Calculated properties

Q: What does r2SCAN give for Beᵢ migration in GaP (path: the lowest for long-range travel, charge +2) (remark: not checked against measurements)?
A: The migration barrier Em is 0.97 eV, the migration volume ΔVm = ∂Em/∂P is -0.9 Å3, the dE_m/dε for in-plane biaxial strain, (001) plane (ε > 0 in tension, min. over orientations) is 1 meV/%, the maximum ∂Em/∂ε_biax over orientations, (001) plane, tensile strain positive is 8 meV/%, the minimum strain derivative of the migration barrier over orientations, uniaxial stress along [110] (tensile strain positive) is -18 meV/% and the (∂Em/∂ε)_max over orientations, uniaxial stress along [110], tension positive is 21 meV/%.

Task: estimate the r2SCAN result for diffusion of the interstitial H along the (103)[010] symmetric tilt grain boundary in C11b WSi2 (remark: not checked against measurements).
Answer: migration energy along [010] 0.27 eV, migration energy along [3̄01] 0.72 eV, minimum migration barrier over directions, relative to the bulk value -0.04 eV and migration barrier in the easiest direction minus the bulk's, plus the segregation energy -0.11 eV

Q: What does RPBE give for diffusion of the pair of substitutional Cl and a vacancy on Ti sites in bulk C54 TiSi2 (remark: not checked against measurements; the defect's lowest form includes an antisite, and might come apart; a path might leave an antisite behind)?
A: The migration activation energy is 3.44 eV.

Q: What does RPBE on r2SCAN geometries give for Na migration by the vacancy mechanism in NbN (P-6m2) (on Nb's site, paired with a vacancy of Nb) (remark: not checked against measurements; a structure wasn't relaxed in its final electronic state; activation energies built on it missed their lab check)?
A: The activation energy for migration within the (001) plane is 2.63 eV, the upper bound on the 3D migration barrier is 3.57 eV and the energy of the highest solute–vacancy exchange transition state above the lowest-energy solute–vacancy pair is 0.64 eV.

Q: What does PBEsol on r2SCAN geometries give for antimony diffusion via vacancies in Nb (Im3̄m) (on the Nb sublattice, in a pair with one Nb vacancy) (remark: not checked against measurements)?
A: The activation energy for migration in three dimensions is 0.83 eV, the energy of the highest solute–vacancy exchange transition state above the lowest-energy solute–vacancy pair is 0.65 eV and the solute–vacancy binding enthalpy at 0 K (positive when the pair is bound) is 0.45 eV.

Q: What does optB86b-vdW on r2SCAN geometries give for cadmium diffusion via vacancies in CuAl₂ (I4/mcm) (on the Al sublattice, in a pair with one Al vacancy) (remark: not checked against measurements; an upper bound; activation energies built on it missed their lab check)?
A: The migration energy along [001] is 0.86 eV, the upper bound on the migration barrier within the (110) plane is 0.90 eV, the upper bound on the 3D migration barrier is 1.19 eV and the energy of the highest solute–vacancy exchange transition state above the lowest-energy solute–vacancy pair is 0.84 eV.

Task: estimate the RPBE on r2SCAN geometries result for Re migration by the vacancy mechanism in Ti3SiC2 (P63/mmc) (on Si's site, paired with a vacancy of Si) (remark: not checked against measurements; activation energies built on it missed their lab check).
Answer: activation energy for migration within the (001) plane 0.95 eV and energy of the highest solute–vacancy exchange transition state above the lowest-energy solute–vacancy pair 0.95 eV

Q: What does RPBE on r2SCAN geometries give for chromium diffusion via vacancies in Mo₂C (Pbcn) (on the Mo site, paired with a V_Mo, axes a < c < b) (remark: not checked against measurements; activation energies built on it missed their lab check)?
A: The migration energy along [100] is 2.60 eV, the upper bound on the migration barrier within the (010) plane is 2.60 eV, the upper bound on the 3D migration barrier is 2.68 eV and the energy of the highest solute–vacancy exchange transition state above the lowest-energy solute–vacancy pair is 2.24 eV.